First-principles data

amorphous InGaZnO4 of low density (5.24 g/cm³), Ga atom (neighbours O at 1.83, 1.84, 1.92 and 1.96 Å; nearest metal Zn at 3.12 Å; 1.78 Å from the defect) at an O vacancy (charge +2; the missing O was bonded to 2 Ga and 1 Zn; nearest metals Ga at 1.8 Å, Ga at 2.0 Å, Zn at 2.3 Å, Zn at 3.0 Å and Zn at 3.7 Å) / r²SCAN ΔSCF (remark: not checked against measurements; a learned potential made the glass; includes a lasting rearrangement of the glass; without the cell's charged background, about 0.2 eV higher per unit of positive charge) / Ga 2p XPS binding energy shift vs. the mean over Ga atoms in the defect-free film: 0.36 eV